crystal & symmetry & system & method & E_ads(NH3, molecular) (MLIP energies and geometries) [eV] \\
\hline
Zr4N5H & I4 & (130) surface & PET-MAD & -1.09 \\
NaTiVO4 & Pnma & (001) surface & PET-MAD & -0.70 \\
Dy3Co11B4 & P6/mmm & (0001) surface & PET-MAD & -1.19 \\
La2BiN & P4/nmm & (100) surface & PET-MAD & -0.96 \\